{"compound": "intermetallic CoNi2", "space_group": "P-3m1", "method": "PBEsol", "mean atomic volume [A^3/atom]": 10.5}
{"compound": "barium lanthanum gallium oxide (BaLaGaO4)", "space_group": "P212121", "system": "Cd(Ga) center, site fraction 1/4", "method": "PBE", "cell length a [angstrom]": 6.007, "b-axis lattice constant [angstrom]": 7.296, "length of lattice vector c [angstrom]": 10.26, "mean distance between the dopant and its 4 nearest neighbours [angstrom]": 2.166, "ΔV/V (per-atom volumes) [%]": 1.628}
{"compound": "Heusler Pd2LiGe", "method": "PET-MAD-S 1.6 (machine-learned potential)", "mean atomic volume [A^3/atom]": 13.7}
{"compound": "WSi2 (tungsten disilicide)", "system": "(001) slab, thickness ≈ 12 Å, Ge substituted for the outermost Si", "method": "PBE+SOC", "density of states N(E) averaged over approximately EF ± 0.2 eV [states/eV per atom]": 0.626}